Calculated properties

According to rev-vdW-DF2, an ordered monolayer of the phosphonic acid C4H11O3P (R-PO(OH)2 → RPO3H* + H*, R = butyl, H* on a surface anion) on bare tetragonal SrTiO3(001), SrO-ended (2.2 molecules per nm², 2 per cell) (remark: this kind of calculation missed its lab check; protons moved, so the layer isn't quite the equation's product; includes a rearrangement of the surface) has a monolayer thickness d between the uppermost atoms of the uncoated substrate and of the molecules, neglecting H of 4.4 Å.